When the Ga_P defect in gallium(III) phosphide (net spin 2 μB at charge 0 and 1 μB at charge -1) is calculated with HISS (remark: the spin is unsure; such values missed their lab check), the classical (Franck-Condon) emission energy for radiative electron capture at charge 0 is 1.19 eV, the vertical optical ionization energy, electron to the conduction band, initial charge state -1 is 1.82 eV, the Eem for hole capture at q = -1 (vertical, if radiative) is 0.72 eV and the vertical absorption energy for exciting a valence band electron to the defect at charge 0 is 1.35 eV.
When a Zn atom (bonded to 3 O; to 4 O without the defect; 2.57 Å from the defect) at an O vacancy holding two H (charge +2; as one H on metal and a hydroxyl; the missing O was bonded to 2 In and 2 Zn; nearest metals In at 2.1 Å, In at 2.2 Å, Zn at 2.6 Å, Zn at 3.1 Å and Zn at 3.2 Å) in amorphous 2:1:3 indium-gallium-zinc oxide is calculated with r2SCAN meta-GGA (remark: such values missed their lab check; a learned potential made the glass), the C_Q(⁶⁷Zn) is 43.9 MHz and the electric field gradient asymmetry parameter is 0.39.
We ran transition-state theory on rev-vdW-DF2 on r2SCAN+rVV10 geometries on one H2O molecule in amorphous Nb2O5 (remark: not checked against measurements; a learned potential made the glass; for the intact gas, which may also react with the glass; uncertain by an order of magnitude or more; a real film may be far more permeable; in some cells one of the path's saddles is unconfirmed, so the barrier may be too low, or a lower path may be missing, or what the saddle joins is unconfirmed, or the barrier is only a lower bound for its path, or the energy may include a settling of the glass) and found that its log10 P (P in mol m⁻¹ s⁻¹ Pa⁻¹, dilute gas, 200 °C, median of 5 cells) is -19.0 and its log10 P (P in mol m⁻¹ s⁻¹ Pa⁻¹, dilute gas, 400 °C, median of 5 cells) is -18.0.
We ran r2SCAN+rVV10 on bare Rh(111) following bromine adsorption, 1.3 × 10¹⁴ cm⁻² Br added (0.75 nm² cell) (remark: its electronic state is in doubt; r2SCAN+rVV10's magnetism here may be an artefact) and found that its average Bader charge of added Br at an fcc hollow site, bonded to 3 Rh is -0.28 e and its mean bond length d_Br–Rh of an fcc-site Br adatom bonded to 3 Rh is 2.544 Å.
When *SiCl₃OH decomposition to *SiCl₃ + *OH over the Si-terminated (110) facet of Mo₃Si already covered by 11.8 O adatoms per nm² (1.35 nm² cell) is calculated with harmonic transition-state theory on RPBE//rev-vdW-DF2 (remark: the surface itself rearranges; it may split as it lands; the layer has a lower arrangement that the search missed; only an estimate, as no saddle converged; the reactant is unbound in this method, so this means little), the log10(kf/s⁻¹) at 200 °C is -10.5, the log10(kf/s⁻¹) at 300 °C is -6.4 and the log10(kf/s⁻¹) at 400 °C is -3.4.
When regular silicon-oxygen bond near the interface of amorphous La₂O₃ on amorphous SiO₂ (2.7 Å into the amorphous SiO2 from interface 1, total charge 0, reaction: Si-O + NH3 → Si-NH2 + H-O) is calculated with HSE06 hybrid DFT (remark: one path at one site in one model; not checked against measurements), the forward activation energy is 2.58 eV, the activation energy for the reverse reaction, Ea,r is 2.66 eV and the reaction energy ΔEr (EFS − EIS) is -0.08 eV.
When the Pt_C defect in diamond (carbon) (charge -2, spin 1, about C3v symmetry) is calculated with PBEsol on HSE06 geometries (remark: the ground state is unsure), the total spin-up minus spin-down population of the C atoms is 1.46 electrons and the total spin-up minus spin-down population of the Pt atoms is 0.54 electrons.
When an In atom (with a share of the trapped electrons; neighbours O at 2.12, 2.13, 2.24 and 2.57 Å; nearest metal In at 2.86 Å; 1.87 Å from the defect) at an O vacancy (charge 0; the missing O was bonded to 4 In; nearest metals In at 1.9 Å, In at 2.1 Å, In at 2.3 Å, In at 2.8 Å and In at 3.9 Å) in am-In₂O₃ is calculated with LAK on r2SCAN geometries (remark: such values missed their lab check, which had only other elements; a learned potential made the glass; the structure isn't a minimum in HSE06; it may ionize in a larger cell), the ¹¹⁵In NMR quadrupolar coupling parameter C_Q is -280 MHz and the electric field gradient asymmetry parameter is 0.24.
When a nearest-neighbor C_O–Ge_Ga pair in β-gallia in C2/m, no. 12 (charge 0, spin 1/2, on the Ga site with 4 O at a mean 1.84 Å and the O site with 3 Ga at a mean 1.87 Å, about C1 symmetry, nucleus: O with 1 Ge at 1.79 Å and 2 Ga at 1.98 to 2.03 Å, 2.97 Å from the atom with the most spin) is calculated with r2SCAN on HSE06 geometries (remark: in a test radical the isotropic part was over 25% off the all-electron value), the ¹⁷O isotropic hyperfine coupling constant is -8.49 MHz and the ¹⁷O dipolar hyperfine coupling T (A∥ = a_iso + 2T) is -3.50 MHz.
When an O vacancy with added NH near the interface of HfO2/SiO2 on Si(001) (model 2) (0.0 Å into the Si from interface 1, the upper (001) face of Si against SiO2) is calculated with HSE06 hybrid DFT (remark: one site in one model; not checked against measurements), the E_pass with N₂ and H₂ molecules, EF at midgap of Si, negative means exothermic is -2.05 eV and the reaction energy for defect + NH₃ → passivated defect + H₂ (negative if exothermic), Fermi level at midgap of Si is -0.94 eV.
We ran ωB97M-V//r2SCAN+rVV10 on the ligand transfer F* + Hacac → acac* + HF, which hands acac to a top Li atom (originally bonded to 5 F) on LiF(100) facet (1.18 nm² cell) (remark: not checked against measurements; includes a rearrangement after desorption; other bonds change too; the ligand ends on another atom) and found that its energy of the desorbed gaseous product relative to its adsorbed state is -0.35 eV.
We ran HSE06 hybrid DFT on a nearest-neighbor B_Al–Hf_Al pair in aluminum nitride (charge 0, spin 1/2, about C1 symmetry, nucleus: Al with 4 N at 1.88 to 1.95 Å, 2.87 Å from the atom with the most spin) (remark: the sign means little, as η is near 1) and found that its e²qQ/h of ²⁷Al is 3.84 MHz and its asymmetry parameter η is 0.99.
When intact adsorbed BF3 on fluorinated (1̄11) face of monoclinic-phase HfO₂ carrying 18.3 fluorine atoms per square nanometer (coverage 0.76 per nm²) is calculated with r2SCAN on r2SCAN+rVV10 geometries (remark: the surface is metastable, as it has a lower form; a bond of the surface opens), the adsorbate-induced vacuum level shift relative to the adsorbate-free surface is 0.46 eV.
We ran G0W0@ωB97X-D3(BJ)//ωB97X-D3(BJ) on gaseous PH2(NHMe) (name: (methylamino)phosphine) and found that its ionisation energy of occupied level 7, counted from the highest, degenerate levels grouped is 16.4 eV.
When an O atom (bonded to 2 Ga and 1 Zn; 3.85 Å from the defect) at two interstitial H from a split H2 (charge 0; as one H on metal and a hydroxyl; the metals nearest to either H are Ga at 1.6 Å, Ga at 2.4 Å, Ga at 2.5 Å, Zn at 2.8 Å and Ga at 3.0 Å) in amorphous Ga-Zn oxide (Ga:Zn = 5:1) is calculated with r2SCAN meta-GGA (remark: such values missed their lab check; a learned potential made the glass), the nuclear quadrupole coupling constant C_Q of ¹⁷O is 5.59 MHz and the electric field gradient asymmetry parameter is 0.40.
We ran r2SCAN meta-GGA on the recoil ejection of H from the surface of clean Si(100)-p(2×2) buckled-dimer surface after addition of 6.8 H atoms per nm² (kick along the outward normal to the H atom, which has 1 H-Si bond to the surface and is outermost, 1.18 nm² cell at 0 K) and found that its H–Si distance (bond to the surface, before recoil) is 1.49 Å and its net atomic charge from Bader analysis of the H atom about to be kicked is -0.61 e.
We ran HISS on N on O's site near the interface of amorphous SiO2 on amorphous InGaZnO4 (5.5 Å into the amorphous SiO2 from interface 1, at a site bonded to 2 Si) (remark: one site in one model; includes a wider rearrangement of the stack; not converged with the cell's size; an unsure charge correction; the same calculation in HSE06 missed its lab check) and found that its effective correlation energy U (negative for negative-U behavior), charge state +4 is -0.11 eV, its effective correlation energy U (negative for negative-U behavior), charge state +3 is 1.01 eV and its effective correlation energy U (negative for negative-U behavior), charge state +2 is 0.65 eV.
When the reaction Ga(CH3)3(g) → Ga(CH3)2* + CH3* (dissociative adsorption; Ga(CH3)2 goes to the P atom and CH3 to the In atom) at two top atoms that face each other across a trough (bare In and bare P) on clean (110) surface of InP (1.47 nm² cell) is calculated with r2SCAN+rVV10 (remark: its k-points omit Γ, so the gap may be too wide), the ε_HOMO of the starting slab relative to the vacuum level is -5.61 eV and the lowest unoccupied energy level of the starting slab with respect to vacuum is -3.66 eV.
When the aqueous oxidation of the Ge-Si bond of Ge(OH)3-SiH3 (a cluster model of SiGe) by HO2⁻ (3 further explicit waters, etchant at 1 mol/L, multistep oxidation) is calculated with ωB97M-V/C-PCM//B3LYP-D4 (remark: this method missed its lab check), the free-energy level of the third transition state relative to the separated reactants, Ge-O bond making with O-O scission, 25 °C is -10.5 kJ mol⁻¹.
We ran CCSD(T)//ωB97X-D3(BJ) on the gas-phase ion-pair formation e⁻ + FeCp(OH) → FeCp⁺ + OH⁻ + e⁻ (remark: not checked against measurements) and found that its 0 K thermochemical threshold energy is 9.52 eV.
We ran ωB97X-D3(BJ) on the first-order saddle point on the gas-phase protolysis pathway from SiCl₄ + HBr to SiBrCl₃ + HCl (singlet path) and found that its interatomic distance R(H-Cl) of the incipient bond is 1.41 Å and its MBO of the forming H–Cl bond is 0.65.
We ran HSE06 hybrid DFT on the Co_Hf defect in ordered Hf₀.₅Zr₀.₅O₂ in Pc, no. 7 (polar orthorhombic phase, Hf and Zr in alternate (001) planes, charge 0, spin 5/2, about C1 symmetry, nucleus: O with 1 Co at 2.00 Å, 1 Hf at 2.35 Å and 1 Zr at 2.37 Å, 2.0 Å from the atom with the most spin) (remark: a lower, rearranged state exists) and found that its PAW-sphere p spin population of the atom is 0.756 electrons.
When the Crᵢ defect in zinc-blende ZnS (in the lowest form on its migration path) is calculated with GGA-PBEsol (remark: not checked against measurements), the isotropic elastic dipole in charge state +1 with the Fermi level at the VBM (positive for lattice expansion) is 7.3 eV.
When wurtzite ZnO with Li on 8.33% of the cation sites and Al on 8.33% of the cation sites (stress-free, one quasi-random Zn40Li4Al4O48 cell, uniform polarization reversal through the layered hexagonal structure) is calculated with r2SCAN+rVV10, the transition-state volume per cation is 21.93 Å³, the c/a ratio at the transition state is 1.323 and the calculated bandgap (at the transition state) is 1.50 eV.